Calculated properties

Y5PdCu4 (space group P4/mmm) was studied in r2SCAN, where its Y 4d PDOS at E_F (states/eV/Y atom) equals 0.76, its Pd 4d PDOS at E_F (states/eV/Pd atom) equals 0.20 and its Cu 3d PDOS at E_F (states/eV/Cu atom) equals 0.10.
Within r²SCAN+U, Mg4CoO5 (space group P-1) is found to have a mean Bader basin volume V_Bader of Mg of 4.5 Å3, a mean Bader basin volume V_Bader of Co of 8.9 Å3 and a mean Bader basin volume V_Bader of O of 13.4 Å3.
Si2SeS3 (space group Cm) was studied in r²SCAN+SOC, where its SOC-induced valence-band spin splitting equals 11 meV and its energy separation of the spin-split conduction bands equals 4 meV.
C22H18CoN2O10 (space group P-1) was studied in r²SCAN+rVV10, where its 2p-projected electron count per C site in the occupied bands equals 2.5, its C 2p-band center vs. VBM (occupied states) equals -5.86 eV, its 2p-projected electron count per O site in the occupied bands equals 4.7 and its O 2p-band center vs. VBM (occupied states) equals -4.95 eV.
LaNiAs2 (space group Cmcm) was studied in r2SCAN, where its closest Ni–As contact distance equals 2.37 Å and its closest La–As contact distance equals 3.11 Å.
Within r2SCAN, Mo15S19 (space group P63/m) is found to have a hydrostatic bulk modulus of 54.1 GPa.
La2BeSiN (space group P2_1/m) was studied in r2SCAN, where its reflectivity at 450 nm equals 32 %, its reflectivity at 550 nm equals 38 %, its reflectivity at 633 nm equals 39 % and its reflectivity at 650 nm equals 39 %.
Within r2SCAN, YbPd2As2 (space group I4/mmm) is found to have a formation enthalpy of -0.8 eV atom⁻¹.